Computed values

With PBEsol on HSE06 geometries, we obtain for the hafnium-zirconium pair (Hf_Al–Zr_Al) in aluminium nitride (AlN) (charge +1, spin 1/2, about C1 symmetry, nucleus: Al with 4 N at 1.86 to 1.90 Å, 5.4 Å from the atom with the most spin) (remark: the isotropic part lacks core polarization) an isotropic ²⁷Al HFCC of 18.9 MHz and an axial part b of the aluminum-27 hyperfine interaction (A∥ = A_iso + 2b) of 0.80 MHz. Calculations on the chlorine-magnesium pair (Cl_O–Mg_Al) in α-aluminium oxide (charge +1, spin 1/2, about C1 symmetry, nucleus: Al with 6 O at 1.86 to 1.96 Å, 1.96 Å from the atom with the most spin) with r²SCAN on HSE06 geometries (remark: this charge is never the stable one; the isotropic part lacks core polarization) yield an isotropic ²⁷Al HFCC of -13.4 MHz and an axial part b of the aluminum-27 hyperfine interaction (A∥ = A_iso + 2b) of 0.69 MHz.